* alpha-Al₂O₃, complex of fluorine on the oxygen site and zinc on the aluminum site, charge -2: r²SCAN (remark: such values missed their lab check, which had only other elements) Al 2p EB(defective) − EB(pristine) in the initial-state picture for an atom 1.9 Å from the defect centre -0.41 eV, Al 2p EB(defective) − EB(pristine) in the initial-state picture for an atom 2.1 Å from the defect centre -0.55 eV, Al 2p EB(defective) − EB(pristine) in the initial-state picture for an atom 2.4 Å from the defect centre -1.01 eV, Al 2p EB(defective) − EB(pristine) in the initial-state picture for an atom 3.1 Å from the defect centre -0.67 eV, Al 2p EB(defective) − EB(pristine) in the initial-state picture for an atom 3.4 Å from the defect centre -1.33 eV
* zinc-blende AlAs (F-43m), Al on As's site, charge +4: r²SCAN (remark: such values missed their lab check, which had only other elements; one k-point can split like atoms by about 0.3 eV) Al 2p EB(defective) − EB(pristine) in the initial-state picture for an atom 1.0 Å from the defect centre 2.16 eV, initial-state Al 2p BE shift vs. the perfect crystal (avg. of 3 atoms, 2.6 Å from defect center) 1.66 eV, initial-state ΔEB(Al 2p) w.r.t. perfect crystal (avg. of 3 atoms at r = 4.0 Å from defect center, lower-valued of 2 site types at this r) 1.34 eV, Al 2p BE shift vs. defect-free bulk in the initial-state approximation (single atom 4.0 Å from the defect centre, higher-valued of 2 environments at this distance) 1.58 eV